Simulation summary

* HgPbSe2 [No. 156]: LDA (remark: doubtful) mean electron mass 0.28 electron masses